Computed values

Crystal & Symmetry & Case & Method & Volume [Å³ per atom] \\
\hline
Ni$_{2}$CuAl & I4/mmm & +0.5% biaxial strain in the (001) plane & DFT (LDA) & 10.8 \\